Computed values

According to RPBE, the (001) surface of LaMnSi2 in Cmcm (8.1 Å thick) has a density of states within about 0.2 eV of the Fermi level of 0.638 states/eV per atom, a spin polarisation near the Fermi level of -10.05 % and a largest spin moment on one atom of 3.119 μB. At the HSE06 level, a Mn substitutional on Zn (Mn_Zn) (site 1 of 3) in MgZn3O4 in Cm (-2.4% (11-20) epitaxial strain, dopant fraction 1/12) shows a net spin moment of the cell of 5 μB and a largest spin moment on one atom of 3.966 μB.